With PET-OMat-S (machine-learned potential), we obtain for a neutral Pd vacancy (VPd) in rhombohedral Pd2Se3 (R-3c) (30-atom host supercell, Se-rich regime) a formation energy of 0.63 eV. Calculations on BaSr2CaS4 (Cmmm) with DFT-PBEsol yield a shear modulus (Hill average) of 32.74 GPa, a Young's modulus (Hill average) of 81.44 GPa, an energy of mixing from Sr3CaS4 and Ba3CaS4 in the Cmmm structure of -2.279 meV/atom, a Poisson's ratio (Hill average) of 0.244, a longitudinal speed of sound in a polycrystal of 5.087 km/s and a transverse speed of sound in a polycrystal of 2.961 km/s. With rev-vdW-DF2, we obtain for monoclinic ScSbSeTe2 (C2/m) a density of states within about 0.4 eV of the Fermi level of 0.214 states/eV per atom. With DFT (r2SCAN), we obtain for a neutral Mg-on-Ga antisite (MgGa) in cubic MgGa12 (Im-3) (26-atom simulation cell) a density of states within about 0.4 eV of the Fermi level of 0.326 states/eV per atom. Calculations on a slab cut parallel to the (010) plane of ScPdAu4 (about 9 Å thick, orientation given in the ordered crystal's axes, with silver in place of the outermost gold) with hybrid DFT (HSE06) yield a density of states within about 0.2 eV of the Fermi level of 0.393 states/eV per atom. With DFT (r2SCAN), we obtain for a neutral Li interstitial in SnSi11 (C222) (48-atom cell) a largest shift of a host atom of 0.062 Å. Calculations on orthorhombic Pd5Ag2Au (Cmmm) with PET-MAD-S 1.6 (machine-learned potential) yield a shear modulus (Hill average) of 41.92 GPa, a Young's modulus (Hill average) of 114.5 GPa, a highest zone-centre vibration of the computed cell of 200.0 cm⁻¹, an energy of mixing from Pd5Ag3 and Pd5Au3 in the Cmmm structure of -6.829 meV/atom, a Poisson's ratio (Hill average) of 0.366 and a longitudinal speed of sound in a polycrystal of 3.998 km/s. With hybrid DFT (HSE06), we obtain for the (100) surface of Rh3Al (I4/mmm) (5.7 Å film) a computed band gap of 0.00 eV. With DFT (r2SCAN), we obtain for hexagonal La6InSn2(10-10) surface (P-62m) (22.6-Å-thick slab) a work function of 2.72 eV. Calculations on orthorhombic MoWRu4Ni4 (Amm2) with SOGGA11 yield a formation energy of 0.13 eV/atom. Calculations on a neutral Ga vacancy in Ti3Pt2Ga (P4/mmm) (24-atom cell) with DFT (r2SCAN) yield a mean outward shift of the defect site's first shell of neighbours of -0.019 Å and a largest shift of a host atom of 0.094 Å. With DFT-PBEsol, we obtain for tetragonal Sc4Ru8Ga2AlIn (I4/mmm) a density of states within about 0.4 eV of the Fermi level of 1.029 states/eV per atom and an energy of mixing from Sc2Ru4GaAl and Sc2Ru4GaIn in the P4/mmm structure of -0.908 meV/atom. With hybrid DFT (HSE06), we obtain for tetragonal CaFeNiAs2(100) surface (I-4m2) (7.9-Å-thick slab) (remark: not the ground state) a net magnetic moment of 0.60 μB/atom. Calculations on Sb at the Ge position (SbGe) (8-fold site) in tetragonal Ca5Ge3 (I4/mcm) (1/12 substitution) with DFT (r2SCAN) yield a density of states within about 0.4 eV of the Fermi level of 0.271 states/eV per atom. With DFT (r2SCAN), we obtain for Ga at the Cd position (GaCd) in orthorhombic Mg3CdO4 (Cmmm) (1/4 substitution) a substitution energy of 0.66 eV. Calculations on P at the Se position (PSe) (6-fold site) in monoclinic Rb2BaSn2Se4 (C2/m) (1/12 substitution) with WC (remark: doubtful: it includes the strain energy of another functional's geometry) yield a substitution energy of 1.92 eV. Calculations on monoclinic Pb4SSe2Te (P2/m) with DFT (r2SCAN) yield a lattice constant a of 7.621 Å, a lattice constant b of 4.403 Å and a lattice constant c of 7.624 Å. With DFT-PBEsol, we obtain for tetragonal SmNi2B2C (I4/mmm) a volume of 10.8 Å³/atom. Calculations on Ni at the Al position (NiAl) in monoclinic aluminum niobate (C2/m) (1/6 substitution) with hybrid DFT (HSE06) yield a computed gap between filled and empty levels of 2.799 eV, a net spin moment of the cell of 1 μB and a largest spin moment on one atom of 0.921 μB. Calculations on Si at the C position (SiC) (site 2 of 2) in monoclinic Ti8C3N4 (C2/m) (1/6 substitution) with DFT-PBEsol yield a substitution energy of 4.05 eV. With PBEsol+SOC, we obtain for a neutral Fe vacancy (VFe) (next to 4 Co and 10 Fe) in tetragonal Fe9Co2Pt (P4/mmm) (24-atom simulation cell) a density of states within about 0.4 eV of the Fermi level of 0.827 states/eV per atom, a net spin moment of the cell of 52.73 μB, a largest spin moment on one atom of 2.717 μB and a largest orbital moment on one atom, in size of 0.098 μB. With DFT (LDA), we obtain for Cs2Hg3Ge2S8 (P-1) (remark: doubtful: it includes the strain energy of another functional's geometry) a formation energy of -0.65 eV/atom. With hybrid DFT (HSE06), we obtain for rhombohedral LaTlSSe(11-20) surface (R3m) (8.6-Å-thick slab) a computed band gap of 2.69 eV. Calculations on P at the S position (PS) (site 3 of 4) in trigonal WSnS4 (P-3m1) (1/24 substitution) with r2SCAN+D3(BJ) (remark: doubtful) yield a net spin moment of the cell of 0.360 μB and a largest spin moment on one atom of 0.092 μB.